Simulation summary

amorphous Ga-Zn mixed oxide with a molar Ga-to-Zn ratio of 1:5, Zn atom (with a share of the trapped electrons; neighbours O at 1.90 and 1.94 Å; nearest metal Ga at 2.42 Å; 1.59 Å from the defect) at an O vacancy (charge 0; the missing O was bonded to 1 Ga and 3 Zn; nearest metals Zn at 1.6 Å, Ga at 1.6 Å, Zn at 2.4 Å, Zn at 2.4 Å and Ga at 3.2 Å) by DFT-r2SCAN (remark: such values missed their lab check; a learned potential made the glass) -> C_Q(⁶⁷Zn) 47.4 MHz, quadrupole asymmetry parameter η 0.06
WO3 (amorphous), reaction W-O + H2O → W-OH + H-O of one molecule with one W-O bond, at one 1.76 Å bond picked for a low transition state, with the attacked W bonded to 5 O, and the leaving O to 2 W at an angle of 126° to the bond by PBE0-D3(BJ) on r2SCAN+rVV10 geometries (remark: the same calculation in r2SCAN+rVV10 missed its lab check on reaction energies; a learned potential made the glass; other bonds change too; its cells are open ones, with large voids; the search is unsure in glasses with a metal) -> product-state energy with the free molecule plus empty glass as the zero of energy (negative = more stable) -0.89 eV
o-HfO2 (Pca21, #29), Si dopant on a Hf site complexed with a Ti dopant on a Hf site, charge +1, spin 1/2, about C1 symmetry, nucleus: Ti with 6 O at 1.84 to 2.24 Å, part of the defect, 5.13 Å from the atom with the most spin by DFT-HSE06 (remark: transition-metal guests' couplings missed their lab check; a lower, rearranged state exists; the electron may be partly the host's own) -> smallest-magnitude principal value of the ⁴⁷Ti hyperfine tensor 0.05 MHz, ⁴⁷Ti principal hyperfine coupling constant (intermediate in magnitude) 0.05 MHz, largest-magnitude principal value of the ⁴⁷Ti hyperfine tensor -0.06 MHz, core-polarization contribution to the ⁴⁷Ti isotropic hyperfine coupling -0.01 MHz
β-Si3N4(0001) with 6.0 OH and 6.0 NH per nm², band of the Si-O stretch of OH bonded to Si (mixed with the antisymmetric Si-N stretch of NH bonded to two Si; the lower in wavenumber of 2 such; 6 modes per cell), 1.5 nm² cell by r2SCAN+rVV10 -> avg. bond length (stretching bonds) 1.632 angstrom, longitudinal interatomic force constant (Cartesian IFC) of the bond 26.0 eV/Å², contribution of the assigned motion to the band 52 %
GeS2 (amorphous), one CO molecule, at one cell's bottleneck, centred 2.46 Å from the nearest atom of the undisturbed glass, closest contact O to S 3.00 Å by r2SCAN on r2SCAN+rVV10 geometries (remark: not checked against measurements; a learned potential made the glass) -> permeation activation energy EP (maximum along the most favorable pathway through the glass, measured from the free gas) 0.61 eV, energy barrier for diffusion along the easiest path through the glass (highest point minus lowest-energy site) 0.52 eV
unsupported (100) nanosheet comprising 6 cationic layers of antipolar Pbca-Hf0.5Zr0.5O2, indexed on a 10.0 × 5.2 × 5.1 Å cell, Hf and Zr in alternate planes, with 1 × (3 O replaced by 2 N) on each face per 27 Å² cell by r2SCAN+rVV10 (remark: not checked against measurements) -> surface energy (mean of both faces, relative to the crystal and free NH3 and H2O at 0 K) 5.36 J m⁻², formation energy relative to bulk monoclinic P21/c and gas-phase NH3 and H2O at 0 K 1499.4 meV per cation, relative energy of the parent bulk polymorph, referenced to bulk monoclinic P21/c 21.6 meV per cation, magnitude of the vacuum-level step across the film 1.34 eV
In_Al point defect close to the interface of amorphous Al2O3 on amorphous InGaZnO4, 2.0 Å into the amorphous Al2O3 from interface 2, at a site bonded to 4 O by TASK (remark: one site in one model; shallow levels aren't counted) -> q for E_VBM ≤ EF ≤ E_CBM in a-InGaZnO4 0.00 e
AlCTi2 (P63/mmc, #194), P bound to the Al vacancy by RPBE on rescaled r2SCAN geometries (remark: not checked against measurements) -> log10 of the vacancy concentration per host atom required to trap 50% of the P at 100 °C -43.8, log10 of the vacancy concentration per host atom required to trap 50% of the P at 400 °C -24.8, log10 of the vacancy concentration per host atom required to trap 50% of the P at 800 °C -15.9
near-interface V_S–O defect in an a-SiO2/ML MoS2 stack, 1.5 Å into the monolayer MoS2 from interface 1 by HISS (remark: one site in one model; not checked against measurements) -> ΔE of passivation with an O2 molecular reference at EF = E_midgap(1L MoS2), negative = exothermic -4.11 eV, passivation reaction energy (negative if exothermic) from H2O, releasing H2 (Fermi level at mid-gap of monolayer MoS2) -1.35 eV
dissociation of adsorbed SiH2Cl2 into adsorbed SiHCl2 and H on PF3-precovered Ni/Si-terminated NiSi(111) (2.6 PF3/nm²), 1.16 nm² cell by RPBE//rev-vdW-DF2 (remark: the barrier may be too high, as the path starts above the reactants' lowest state; the layer rearranges into a higher form than its reference, and a lower one may exist; it binds differently on the clean surface) -> ETS(covered) − ETS(clean), both relative to the gas phase 1.13 eV
CHCHCHCHC(ads) on Pt(111) by rev-vdW-DF2 (remark: this method missed its lab check) -> ΔE_form (ref. CH4(g) and H2(g)) 4.64 eV
Ru (P63/mmc, #194), substitutional-interstitial Mn-N pair (Mn on the Ru site), 96-site supercell, 1.90 Å apart, sharing 2 host neighbours, N beside 5 Ru by DFT-r2SCAN -> relaxation volume difference ΔΩ_rel (pair minus sum of isolated defects) -1.1 Å^3, maximum displacement d_max of the host atoms 0.13 angstrom, QTAIM atomic charge q(Mn) 0.80 e, nearest Mn–Ru separation 2.56 angstrom, Mn off-site displacement 0.13 angstrom, QTAIM atomic charge q(N) -1.15 e
Hf0.75Zr0.25O2:Ba (Pca2₁, 3.12% cation-site substitution, 1.56% of O sites vacant for charge balance), stress-free, one quasi-random Hf23Zr8BaO63 cell, uniform polarization reversal through the tetragonal structure by r2SCAN+rVV10 -> mean anion displacement between the two polarization states, relative to the cations 0.529 angstrom, Z* of an anion averaged over its travel -1.96 e
the reaction MoF6* + SiCl3* → MoF5* + SiCl3F* on Si-terminated Mo5Si3(110) by RPBE//rev-vdW-DF2 (remark: this method puts whole depositions too far uphill) -> ΔE_rxn (species adsorbed separately) -0.67 eV
C (Fd-3m), Sn on C's site next to interstitial C, charge -2, Cs symmetry, local vibrational mode: the highest of 6 found about its light atoms, mainly a stretch of C-C by DFT-r2SCAN (remark: the defect has a further local mode, which wasn't calculated) -> mode kinetic energy fraction on the defect C 0.58, modal kinetic energy fraction (one C at 1.32 Å from the defect C) 0.35, modal kinetic energy fraction (one C at 1.37 Å from the defect C) 0.06, tilt of the defect C atom's oscillation direction away from ⟨100⟩ 25 °
the fourth transition state in the aqueous cleavage of the Sn-O bond of Sn(OH)3-OSn(OH)3 (a cluster model of SnO2) by H3PO4, no further explicit waters, etchant at 1 mol/L, a path on which the metal first binds the new group; at this point: Sn-O breaks by B3LYP-D4/C-PCM -> d(Sn–O) for the bond to the leaving group 3.178 angstrom, magnitude of the imaginary frequency ν‡ 73 cm^-1
interstitial O near the interface of amorphous HfO2 on amorphous Al2O3, 5.5 Å into the amorphous Al2O3 from interface 1, bonded to 1 Al + 1 O at charge +1, bonded to 3 Al at charge -2 by DFT-r2SCAN (remark: one site in one model; not converged with the cell's size; the same calculation in HSE06 missed its lab check) -> U_eff = E(q+1) + E(q−1) − 2E(q) at q = -1 0.24 eV
the reaction NiCp(NO)* → Ni(cyclo[CCHCHCHCH])(NO)* + H* on Al/Ni-terminated NiAl(110) precovered with 10.7 H per nm², 0.94 nm² cell by harmonic transition-state theory on RPBE//rev-vdW-DF2 (remark: the layer rearranges into a higher form than its reference, and a lower one may exist; the barrier may be too high, as the path starts above the reactants' lowest state; may be too fast, as any rise to the separated fragments isn't counted) -> log10(k1/s⁻¹), forward step, T = 200 °C -11.6, log10(k1/s⁻¹), forward step, T = 300 °C -7.5, log10(k1/s⁻¹), forward step, T = 400 °C -4.6
OH-terminated m-ZrO2(-111) (4.5 bridging OH nm⁻²), F atom (bonded to Si; accepting an H bond from O) of intact adsorbed SiF4, coverage 0.75 per nm² by PBEsol ΔSCF on r2SCAN+rVV10 geometries (remark: its lab check passed, but had no case like this; a bond of the surface opens) -> BE(F 1s) relative to E_vac of the surface prior to adsorption (single-line experimental calibration) 690.05 eV
HfO2:Y (Pca2₁, 6.25% cation-site substitution, 1.56% of O sites vacant for charge balance), (001) film at +1% biaxial strain, one quasi-random Hf30Y2O63 cell, lowest unconstrained path found for polarization reversal in 32 formula units by r2SCAN+rVV10 -> volume per cation site at the transition state 34.16 Å^3, theoretical electronic band gap (at the transition state) 4.18 eV
AlAs (F-43m) with Mg on 3.12% of the Al sites (6.8×10²⁰ cm⁻³), periodic array of neutral dopants, at the undoped r2SCAN lattice, no spin-orbit coupling by DFT-r2SCAN (remark: not checked against measurements) -> doped-to-undoped band velocity ratio at the Fermi surface, corrected for supercell band folding 0.95, unfolded-band spectral weight at kF 84 %, Mg-projected weight of the band at EF 1.1 %, band weight on replaced host atom (undoped, at FS) 0.5 %
hydrogenated amorphous silicon carbonitride (a-SiCN:H, 21 at.% H, Si46N32C26H28 cell), reaction Si-H + H2 → Si-H + H2 of one molecule with one Si-H bond, at one 1.46 Å bond picked as typical, with the attacked Si bonded to 1 H and 3 N, and the leaving H to 1 Si by PBE0-D3(BJ) on r2SCAN+rVV10 geometries (remark: the glass is a bond-switching model; this glass's gap and easiest reactions may be those of defects) -> theoretical Γ-point band gap of the cell before the molecule is introduced 4.64 eV, theoretical Γ-point band gap of the supercell in the pre-reaction complex 4.63 eV, theoretical Γ-point band gap of the cell at the transition state 4.62 eV, theoretical Γ-point band gap of the product supercell 4.64 eV
Cl_O in amorphous Ga-Zn oxide (Ga:Zn = 2:1), at an O site originally bonded to Ga at 1.82 Å, Ga at 1.84 Å, Zn at 1.95 Å by HSE06 (relaxed in HSE06) (remark: a learned potential made the glass; not checked against measurements; one site in one model) -> Fermi level, counted upwards from the conduction band minimum, at which the ion takes two electrons and parts into a neutral O vacancy and a distant ion (charge +1) -0.09 eV
gaseous Ru(acac)(CO), name: (acetylacetonato)(carbonyl)ruthenium by binary-encounter-Bethe (BEB) theory on Hartree-Fock orbitals with an ωB97M-V threshold (remark: not checked against measurements) -> σ_ion (total, electron impact, 8 eV) 0.0702 Å², σ_ion (total, electron impact, 10 eV) 0.554 Å², σ_ion (total, electron impact, 12 eV) 1.52 Å²
amorphous In-Zn mixed oxide with a molar In-to-Zn ratio of 5:1, O atom (bonded to 3 In at 2.11 to 2.15 Å), defect-free, quenched sample 3 by DFT-r2SCAN (remark: such values missed their lab check; a learned potential made the glass) -> C_Q(¹⁷O) 4.93 MHz, quadrupole asymmetry parameter η 0.40
(0001) surface of α-quartz SiO2 with 9.7 F per nm², etch step (*O)2SiF2 + CF3(g) → (*O)SiF2(CF3) + *O• (CF3• breaking the Si-O back bond, from the Si side), 1.44 nm² cell by r2SCAN+rVV10 -> Bader charge of the reacting O atom in the activated complex -0.99 e, Bader charge of the reacting Si atom in the activated complex 3.27 e, Bader charge of the reacting C atom in the activated complex 1.27 e
an Al vacancy near the interface of SiO2 on the polar faces of Al0.25Ga0.75N, 1.4 Å into the Al0.25Ga0.75N from interface 2, the N face, (000-1), of Al0.25Ga0.75N against SiO2, at a site bonded to 4 N by DFT-r2SCAN (remark: one site in one model; the defect moves or rebonds away from this site; includes a wider rearrangement of the stack; not converged with the cell's size; the same calculation in HSE06 missed its lab check) -> Et − Ev (+3/+2), Al0.25Ga0.75N 0.40 eV, Et − Ev (+2/+1), Al0.25Ga0.75N 0.54 eV
amorphous multicomponent oxide with In, Ga and Zn cations in a mole ratio of 1:1:4, Zn atom (bonded to 4 O at 1.92 to 2.10 Å), defect-free, quenched sample 5 by HSE06 on r2SCAN geometries (remark: such values missed their lab check; a learned potential made the glass) -> C_Q(⁶⁷Zn) 23.6 MHz
gas-phase ligand exchange MoO2I2 + Al(N(CH3)2)3 → MoO2(N(CH3)2)I + Al(N(CH3)2)2I by PW6B95-D3(BJ)//ωB97X-D3(BJ) (remark: not checked against measurements) -> 298 K reaction enthalpy -56.9 kJ mol⁻¹
amorphous InGaZnO4 quenched at 270 K/ps, O atom (neighbours Ga at 1.95 Å (which has 5 O), Zn at 2.02 Å (5 O), Zn at 2.04 Å (4 O), In at 2.25 Å (5 O)), defect-free, quenched sample 5, 1 eV broadening, energy scale calibrated to ZnO's measured peak by LAK with a full core hole on r2SCAN geometries (remark: not checked against measurements; a learned potential made the glass) -> O K-edge absorption intensity at the top of peak 1 of 3 (as a cross section) 0.95 Mb, O K-edge XAS intensity at the top of peak 2 of 3 (as a cross section) 0.71 Mb, O K-edge XANES peak cross-section (peak 3 of 3) 0.62 Mb
wurtzite GaN (P63mc), Ge on Ga's site next to a vacancy of Ga, net spin 2 μB at charge 0 and 1 μB at charge -1 by HISS (remark: such values missed their lab check) -> classical (Franck-Condon) emission energy for radiative electron capture at charge 0 1.43 eV, E_abs for electron photoemission to the conduction band from q = -1 (vertical) 2.86 eV, Eem for hole capture at q = -1 (vertical, if radiative) 1.19 eV, vertical optical transition energy for hole ionization at q = 0 2.63 eV
α-quartz GeO2 (P3121), Gd on Ge's site by r2SCAN with HSE06 band edges (remark: a further charge may be stable; this method missed its lab check) -> lowest thermodynamically stable charge state -1 e